First-principles data

When BaLuGe4N7 in P63mc, no. 186 is calculated with r2SCAN, the mean Bader charge on barium atoms is 1.51 e, the mean Bader charge on lutetium atoms is 2.14 e, the mean Bader charge on germanium atoms is 2.04 e and the mean Bader charge on nitrogen atoms is -1.69 e.

When MnSO3·3H2O in P212121, no. 19 is calculated with r2SCAN+U+rVV10, the mean Bader charge on manganese atoms is 1.61 e, the mean Bader charge on hydrogen atoms is 0.64 e, the mean Bader charge on sulfur atoms is 2.59 e and the mean Bader charge on oxygen atoms is -1.34 e.

We ran r2SCAN on BaAuSF in Cmme and found that its mean Bader charge on barium atoms is 1.62 e, its mean Bader charge on gold atoms is 0.05 e, its mean Bader charge on sulfur atoms is -0.81 e and its mean Bader charge on fluorine atoms is -0.86 e.

We ran r2SCAN on Ti4GeC2As in P-6m2, no. 187 and found that its mean Bader charge on titanium atoms is 1.57 e, its mean Bader charge on germanium atoms is -1.03 e, its mean Bader charge on carbon atoms is -2.03 e and its mean Bader charge on arsenic atoms is -1.17 e.

We ran r2SCAN on La10Sn3Sb3 in P-62m and found that its mean Bader charge on lanthanum atoms is 1.12 e, its mean Bader charge on tin atoms is -1.94 e and its mean Bader charge on antimony atoms is -1.81 e.

When Zr2Co3Si5 in Ibam, no. 72 is calculated with r2SCAN, the mean Bader charge on zirconium atoms is 1.66 e, the mean Bader charge on cobalt atoms is -1.09 e and the mean Bader charge on silicon atoms is -0.01 e.

We ran r2SCAN+rVV10 on K2SiS3 in C2/m, no. 12 and found that its mean Bader charge on potassium atoms is 0.83 e, its mean Bader charge on silicon atoms is 2.69 e and its mean Bader charge on sulfur atoms is -1.45 e.

We ran r2SCAN on Zr6NiSb2 in P-62m, no. 189 and found that its mean Bader charge on zirconium atoms is 0.98 e, its mean Bader charge on nickel atoms is -2.17 e and its mean Bader charge on antimony atoms is -1.85 e.

We ran r2SCAN on La4Zn in I4/mmm, no. 139 and found that its mean Bader charge on lanthanum atoms is 0.33 e and its mean Bader charge on zinc atoms is -1.31 e.

We ran r2SCAN+U on Y2FeAlO6 in P21/c, no. 14 and found that its mean Bader charge on yttrium atoms is 2.24 e, its mean Bader charge on iron atoms is 1.90 e, its mean Bader charge on aluminum atoms is 2.59 e and its mean Bader charge on oxygen atoms is -1.49 e.

We ran r2SCAN+rVV10 on KTlHg2Cl8 in P-1 and found that its mean Bader charge on potassium atoms is 0.87 e, its mean Bader charge on thallium atoms is 1.38 e, its mean Bader charge on mercury atoms is 0.92 e and its mean Bader charge on chlorine atoms is -0.51 e.

When Ba2ScGaSe5 in Cmc21, no. 36 is calculated with r2SCAN+rVV10, the mean Bader charge on barium atoms is 1.45 e, the mean Bader charge on scandium atoms is 1.81 e, the mean Bader charge on gallium atoms is 1.05 e and the mean Bader charge on selenium atoms is -1.15 e.

When Hg2Sb3Br in C2/c, no. 15 is calculated with r2SCAN+rVV10, the mean Bader charge on mercury atoms is 0.06 e, the mean Bader charge on antimony atoms is 0.17 e and the mean Bader charge on bromine atoms is -0.62 e.

We ran r2SCAN+rVV10 on Rb2Ag2ZrSe3S in P1 and found that its mean Bader charge on rubidium atoms is 0.82 e, its mean Bader charge on silver atoms is 0.21 e, its mean Bader charge on zirconium atoms is 1.88 e, its mean Bader charge on selenium atoms is -0.97 e and its mean Bader charge on sulfur atoms is -1.04 e.

We ran r2SCAN on Ca2Bi4Ti5O18 in Aea2 and found that its mean Bader charge on calcium atoms is 1.61 e, its mean Bader charge on bismuth atoms is 1.99 e, its mean Bader charge on titanium atoms is 2.32 e and its mean Bader charge on oxygen atoms is -1.26 e.

We ran r2SCAN+rVV10 on RbRhPuS3 in P21/m, no. 11 and found that its mean Bader charge on rubidium atoms is 0.82 e, its mean Bader charge on rhodium atoms is 0.23 e, its mean Bader charge on plutonium atoms is 1.83 e and its mean Bader charge on sulfur atoms is -0.96 e.

We ran r2SCAN on Cu2Zn2Ga in C2/m and found that its mean Bader charge on copper atoms is -0.14 e, its mean Bader charge on zinc atoms is 0.12 e and its mean Bader charge on gallium atoms is 0.04 e.

When CaIn2Bi2 in I4/mmm is calculated with r2SCAN+rVV10, the mean Bader charge on calcium atoms is 1.39 e, the mean Bader charge on indium atoms is 0.13 e and the mean Bader charge on bismuth atoms is -0.83 e.

When Cs2Sc2ZrTe6 in C2/m, no. 12 is calculated with r2SCAN+rVV10, the mean Bader charge on cesium atoms is 0.78 e, the mean Bader charge on scandium atoms is 1.70 e, the mean Bader charge on zirconium atoms is 1.86 e and the mean Bader charge on tellurium atoms is -1.14 e.

When TiNbC2 in R-3m, no. 166 is calculated with r2SCAN, the mean Bader charge on titanium atoms is 1.78 e, the mean Bader charge on niobium atoms is 1.88 e and the mean Bader charge on carbon atoms is -1.83 e.

When Ba2CaAlSi2 in Ibam, no. 72 is calculated with r2SCAN, the mean Bader charge on barium atoms is 1.02 e, the mean Bader charge on calcium atoms is 1.26 e, the mean Bader charge on aluminum atoms is 1.36 e and the mean Bader charge on silicon atoms is -2.33 e.

We ran r2SCAN on La2NiRu in P21/m, no. 11 and found that its mean Bader charge on lanthanum atoms is 1.14 e, its mean Bader charge on nickel atoms is -0.93 e and its mean Bader charge on ruthenium atoms is -1.36 e.

We ran r2SCAN on Na2CdSn in P63/mmc, no. 194 and found that its mean Bader charge on sodium atoms is 0.79 e, its mean Bader charge on cadmium atoms is -0.27 e and its mean Bader charge on tin atoms is -1.30 e.

We ran r2SCAN+U on kanonaite (MnAlSiO5) and found that its mean Bader charge on manganese atoms is 1.86 e, its mean Bader charge on aluminum atoms is 2.60 e, its mean Bader charge on silicon atoms is 3.33 e and its mean Bader charge on oxygen atoms is -1.56 e.